Simulation summary

- β-Ga2O3 [C2/m], C on O's site next to C on O's site, charge -2, on the O site with 3 Ga at 1.84 to 1.94 Å, atom: O with 4 Ga at 1.89 to 2.28 Å, 2.8 Å from the defect: PBEsol ΔSCF on r2SCAN geometries (remark: such values missed their lab check) O 1s XPS chemical shift vs. the equivalent site in the defect-free crystal -1.22 eV, O 1s core-level shift with respect to the site-averaged pristine bulk value -1.11 eV
- amorphous InGaZnO4, O atom (bonded to 2 In and 1 Ga; 3.29 Å from the defect) at an O vacancy holding one H (charge +1; as H on metal; the missing O was bonded to 2 In and 1 Zn; nearest metals In at 2.0 Å, In at 2.2 Å, Zn at 2.6 Å, Ga at 3.4 Å and Ga at 3.6 Å): r2SCAN meta-GGA (remark: not checked against measurements; a learned potential made the glass; includes a lasting rearrangement of the glass; without the cell's charged background, about 0.2 eV higher per unit of positive charge; with the core hole its sign may differ) initial-state chemical shift of the O 1s binding energy from its mean in the defect-free film -0.32 eV, initial-state O 1s core-level binding energy shift relative to the same atom in the defect-free structure 0.17 eV
- HfO₂:Zr (25 cat%) in the monoclinic P21/c phase, zero pressure, one Hf₂₄Zr₈O₆₄ SQS: r2SCAN+rVV10 mean static dielectric constant at fixed strain 17.9, smallest eigenvalue of the static ε_r tensor at zero strain change 14.6, second-largest principal static permittivity at constant strain 18.6, highest principal static relative permittivity at constant strain 20.4
- free-standing (111) slab of polar orthorhombic (Pca21) HfO₂ with 8 cation layers, polar direction c, 45 Å² surface cell with 1 H⁺ attached to the negative face and 1 OH⁻ to the positive face: r2SCAN+rVV10 (remark: not checked against measurements) mean cation Bader charge Q_B in cation layer 7 from the positively polarised surface 2.67 e, mean cation Bader charge Q_B in cation layer 8 from the positively polarised surface 2.64 e
- W(110) (clean surface), MoOCl4 adsorbed on a full inhibitor layer of acetylacetone (enol) (bound by Hacac → C5H7O2* + ½ H2; 2.7 per nm²), less one molecule per cell,, 1.48 nm² slab cell, gas phase at 10 Pa: transition-state theory on r2SCAN+rVV10 (remark: not checked against measurements; with estimated vibrations) lg θ_eq for molecular adsorption at 400 °C, with no reactions considered 0.0
- 4H-SiC, missing Si atom, 4H polytype, charge -3, spin 1/2, on the quasi-cubic site of Si, about Cs symmetry, nucleus: Si with 4 C at 1.84 to 1.90 Å, 1.84 Å from the atom with the most spin: HSE06 hybrid DFT integrated spin magnetization in the atom's Voronoi volume 0.013 electrons, PAW-sphere s spin population of the atom -0.003 electrons, net p-electron spin within the atom's projector augmented-wave sphere -0.008 electrons, integrated d spin density inside the atomic PAW sphere 0.012 electrons
- adsorbate-free Ta(110) surface, ordered monolayer of the phosphonic acid C18H39O3P (R-PO(OH)2 → RPO3H* + ½ H2, R = octadecyl), surface density 3.72 molecules per nm², 2 in each cell: rev-vdW-DF2 (remark: not checked against measurements) average reaction energy per adsorbate (uncoated surface and gas as reference, negative = favourable) -4.58 eV, energy change per unit area on reaction of the gas with the uncoated surface (negative if energy is released) -17.1 eV/nm², WF of the uncoated surface 4.98 eV
- gas-phase reaction Zn(vinyl)Cl → ZnHCl + C2H2: transition-state theory on PBE0-D3(BJ) (remark: not checked against measurements) log10(k∞/s⁻¹) at 200 °C -15.5, log10(k∞/s⁻¹) at 300 °C -10.4, log10(k∞/s⁻¹) at 400 °C -6.8
- transfer of the cyclic CCHCHCHCH ligand from adsorbed Mo(cyclo[CCHCHCHCH])(CH₂CHCH₂)(CO)₂ to the Mo(110) surface, giving Mo(CH₂CHCH₂)(CO)₂* and cyclo[CCHCHCHCH]*: rev-vdW-DF2 d_TS(Mo-C), breaking bond 2.35 Å, magnitude of the TS imaginary frequency with the slab atoms held fixed 52 cm⁻¹, total net Bader charge of the adsorbed species in the TS geometry -2.72 e, ZPE correction to the forward barrier -0.01 eV
- hexagonal Zr₆CoAs₂ [P6̄2m, no. 189], cell and coordinates from the r²SCAN meta-GGA: GGA-PBEsol average carrier speed at the Fermi level 3.01 ×10⁵ m/s
- BN adsorbed on the Al/Sc termination of Al₃Sc(111): optB88-vdW//rev-vdW-DF2 (remark: the same calculation in rev-vdW-DF2 missed its lab check) formation energy relative to BH₃(g), NH₃(g) and H₂(g) -1.25 eV
- a-SiO₂ (4.1 Si-CH₃/nm²), C atom (in C5H10O2; bonded to 3 H and C; one of 3 alike) of reacted tBuCOOH (turned into C6H13O2 (with CH3 from the slab, on Si)), adsorbate coverage of 0.69 per nm²: r2SCAN ΔSCF on r2SCAN+rVV10 geometries (remark: not checked against measurements; one small patch, and a learned potential made the glass; other products may be lower) core-level C 1s binding-energy shift (relative to C bonded to 3 H and C in gaseous tBuCOOH) -1.23 eV, initial-state part of the C 1s shift (relative to C bonded to 3 H and C in gaseous tBuCOOH) -0.50 eV, final-state (screening) part of the C 1s shift (relative to C bonded to 3 H and C in gaseous tBuCOOH) -0.73 eV
- 5-layer stack of WS2 in AbA BcB CaC AbA CaC stacking, stacking order: bottom → top, anions: uppercase: DFT-LDA (remark: not checked against measurements) atom-averaged electrostatic potential of layer 2 minus that of layer 1 (counting from the bottom) -66.8 mV, atom-averaged electrostatic potential of layer 3 minus that of layer 2 (counting from the bottom) -78.6 mV, atom-averaged electrostatic potential of layer 4 minus that of layer 3 (counting from the bottom) -77.2 mV, atom-averaged electrostatic potential of layer 5 minus that of layer 4 (counting from the bottom) 65.5 mV
- the aqueous cleavage of the Sn-O bond of Sn(OH)3-OSn(OH)3 (a cluster model of SnO2) by HF with H3O⁺, 3 further explicit waters, etchant at 1 mol/L, its parts already together, a path on which the metal first binds the new group: ωB97M-V/SMD//B3LYP-D4 (remark: this method missed its lab check; the change with temperature is unreliable; the metal has fewer neighbors than in many solids, so may react far more easily than its film; the metal may hold too few waters; ωB97M-V's barriers on metals are below measured ones; forms with a further bridge, which can be much lower, were left out) Gibbs free energy barrier at 80 °C (largest rise from the reactants or any preceding minimum) 46.8 kJ mol⁻¹, log₁₀(k_TST/s⁻¹) per bond (80 °C, [preassociated etchant] = 1 M) 5.9
- amorphous In-Ga-O with In:Ga = 3:1, O atom (bonded to 3 In and 1 Ga at 1.91 to 2.28 Å), defect-free, melt-quenched sample 2: LAK on r2SCAN geometries (remark: such values missed their lab check; a learned potential made the glass) NQCC C_Q for ¹⁷O 2.69 MHz
- bare Ir(111) slab, surface Ir atom (bonded to H and 9 Ir; 0.1 Å above the adsorbate-free surface's top heavy atom) beside adsorbed atomic H, adsorbate coverage of 0.98 per nm²: PBEsol ΔSCF on r2SCAN+rVV10 geometries Fermi-referenced Ir 4f7/2 XPS binding energy calibrated to a single measured peak 60.52 eV, Ir 4f7/2 relative binding energy (substrate line set to zero) -0.29 eV
- gaseous FeBr2(CO), name: dibromo(carbonyl)iron: binary-encounter-Bethe (BEB) theory on Hartree-Fock orbitals with an ωB97M-V threshold (remark: not checked against measurements; its ionization threshold is unsure; Hartree-Fock's electronic state may differ from DFT's) ⟨σ_ion v⟩ for Maxwellian electrons at kT_e = 2 eV 4.4e-16 m³/s, ⟨σ_ion v⟩ for Maxwellian electrons at kT_e = 3 eV 3.5e-15 m³/s, ⟨σ_ion v⟩ for Maxwellian electrons at kT_e = 5 eV 2.2e-14 m³/s, ⟨σ_ion v⟩ for Maxwellian electrons at kT_e = 10 eV 1e-13 m³/s
- CH₃CCN(CH₃)CH₃(a) → N(CH₃)₂(a) + CH₃CC(a), NiAl(110), Al/Ni termination: optB88-vdW//rev-vdW-DF2 (remark: not checked against measurements) ΔE_rxn (species adsorbed separately) -0.03 eV
- surface dissociation step SiCl₂CH₂CHCH₂* + * → SiClCH₂CHCH₂* + Cl* on Ni/Si-terminated NiSi(111): harmonic transition-state theory on rev-vdW-DF2 (remark: this method missed its lab check on barriers) base-10 logarithm of the forward reaction rate constant in s⁻¹ at 200 °C 11.5, base-10 logarithm of the forward reaction rate constant in s⁻¹ at 300 °C 11.8, base-10 logarithm of the forward reaction rate constant in s⁻¹ at 400 °C 12.0
- BPSG with an atomic ratio B:P:Si = 3:2:14 (modeled as Si₂₈B₆P₄O₇₅), reaction Si-O + H2O → Si-OH + H-O of one molecule with one Si-O bond, activated complex for one scissile bond (1.62 Å, chosen for a low TS), attacked Si center bound to 4 O, leaving-group O to 2 Si at 133° to the scissile bond: r2SCAN+rVV10 (remark: the glass is a bond-switching model) imaginary vibrational frequency with the remaining glass atoms frozen 894 cm⁻¹, interatomic distance from the attacked Si center to the leaving-group O 1.95 Å, Si–O distance (attacked atom to the molecule's O) 1.72 Å, O–H distance (O from the molecule, H the transferred atom) 1.28 Å, distance between the leaving O and the transferred H 1.15 Å
- reaction Ru(EtCp)(dmpd)* → Ru(dmpd)* + (EtCp)* on Ru(0001), dmpd: 2,4-dimethylpentadienyl: r2SCAN+rVV10//rev-vdW-DF2 (remark: the same calculation in rev-vdW-DF2 missed its lab check; a lower path, on which other bonds change too, may exist; DFT didn't follow the whole path; the saddle is mainly another motion than the bond's breaking) E_TS − E(gas-phase reactant) -0.94 eV
- A-La₂O₃, oxygen divacancy, charge -2, spin 1, on the O site with 6 La at a mean 2.73 Å and the O site with 4 La at a mean 2.39 Å, about Cs symmetry, nucleus: La with 7 O at 2.35 to 2.80 Å, 5.36 Å from the atom with the most spin, mean of 2 alike: r2SCAN on HSE06 geometries (remark: hardly checked against measurements for such a metal; the orbital term is left out, and may be large; the isotropic part lacks core polarization) isotropic HFCC for lanthanum-139 -8.87 MHz, anisotropic ¹³⁹La hyperfine coupling constant b (A∥ = a + 2b) 0.76 MHz
- asymmetric 29° grain boundary (3 -1 0)/(-1 1 0) in δ-Ni2Si: r2SCAN meta-GGA (remark: may depend on the cell's size) excess volume per unit area 0.29 Å, d_min(Si-Si) 2.51 Å, minimum Si-Ni distance 2.18 Å, d_min(Ni-Ni) 2.39 Å
- gas-phase dissociative electron attachment e⁻ + MgCl(SMe) → Mg(SMe) + Cl⁻: PBE0-D3(BJ)//ωB97X-D3(BJ) (remark: not checked against measurements) minimum energy thermochemically required for the reaction at 0 K 1.11 eV
- surface dissociation step HCN* + * → CH* + N* on Al/Rh-terminated RhAl(110): harmonic transition-state theory on r2SCAN+rVV10//rev-vdW-DF2 (remark: the same calculation in rev-vdW-DF2 missed its lab check on barriers) base-10 logarithm of the forward reaction rate constant in s⁻¹ at 200 °C -7.5, base-10 logarithm of the forward reaction rate constant in s⁻¹ at 300 °C -4.0, base-10 logarithm of the forward reaction rate constant in s⁻¹ at 400 °C -1.5, log10 of the backward rate constant in site⁻¹ s⁻¹ at 300 °C and unit coverages 2.3, log10 of the fraction of gas-phase collisions with the surface that lead to reaction at 300 °C -7.3
- elementary step Al(CH₃CH(CH₂)CH₃)F₂* → F* + Al(CH₃CH(CH₂)CH₃)F* on the Al termination of Al₃Ta(110): harmonic transition-state theory on optB88-vdW//rev-vdW-DF2 (remark: the same calculation in rev-vdW-DF2 missed its lab check on barriers) base-10 logarithm of the forward reaction rate constant in s⁻¹ at 200 °C 5.1, base-10 logarithm of the forward reaction rate constant in s⁻¹ at 300 °C 6.6, base-10 logarithm of the forward reaction rate constant in s⁻¹ at 400 °C 7.6, log10 of the backward rate constant in site⁻¹ s⁻¹ at 300 °C and unit coverages 12.6, log10 of the fraction of gas-phase collisions with the surface that lead to reaction at 300 °C 0.0
- tetragonal (P42/nmc) phase of HfO₂ with cation-site Sc on 6.25% of cation sites and anion-site F on 3.12% of anion sites, zero pressure, one Hf₃₀Sc₂O₆₂F₂ SQS: HSE06 hybrid DFT (remark: not checked against measurements) shortest edge length of the pseudo-cubic unit cell 5.064 Å, intermediate pseudocubic lattice parameter 5.070 Å, largest pseudocubic lattice parameter 5.200 Å
- gas-phase reaction NiBr2 + NH3 → NiBr(NH2) + HBr: PBE0-D3(BJ) modulus of the imaginary harmonic frequency of the transition structure 156 cm⁻¹, d_TS(N-H), breaking bond 1.525 Å, d_TS(Ni-Br), breaking bond 3.913 Å, R_TS(Br-H) for bond formation 1.546 Å, R_TS(Ni-N) for bond formation 1.817 Å
- reaction ZrBr3* → ZrBr2* + Br* on Si-terminated ZrSi2(021) (axes c < a < b): rev-vdW-DF2 d_TS(Zr-Br), breaking bond 3.55 Å, magnitude of the TS imaginary frequency with the slab atoms held fixed 71 cm⁻¹, total net Bader charge of the adsorbed species in the TS geometry -0.21 e, ZPE correction to the forward barrier -0.01 eV
- F on O's site in amorphous Ga-Zn oxide (Ga:Zn = 1:2), at an O site originally bonded to Zn at 1.90 Å, Zn at 1.92 Å, Zn at 1.95 Å, Zn at 2.04 Å, Fermi level at the conduction band minimum, against ½F2 and ½O2: HISS (remark: a learned potential made the glass; not checked against measurements; one site in one model) formation energy in charge state +1 -0.37 eV
- m-Hf₀.₅Zr₀.₅O₂ (111) slab in vacuum (P21/c, 5 cation layers), Hf/Zr in alternate layers, double-sided adsorption, 4 HF per side, cell area 49 Å²: r2SCAN+rVV10 (remark: not checked against measurements) surface stress along the 7.29 Å cell edge (tensile positive) -1.14 N/m, τ_⊥ (surface stress normal to the 7.29 Å cell edge, tension positive) -0.69 N/m, abs. shear surface stress (along the 7.29 Å cell axis) 0.21 N/m
- Ta(N(CH3)2)4N adsorbed on N-terminated ε-TaN(10-11): rev-vdW-DF2 (remark: some starts fell apart, so it may be short-lived) shortest Ta–N bond length between adsorbate and surface 2.21 Å, nearest-neighbour distance from adsorbate Ta to surface Ta 2.89 Å, shortest N–Ta bond length between adsorbate and surface 2.06 Å, C–H bond distance in the adsorbate 1.14 Å, maximum Ta–N bond distance in the adsorbate 2.23 Å, maximum C–N bond distance in the adsorbate 1.48 Å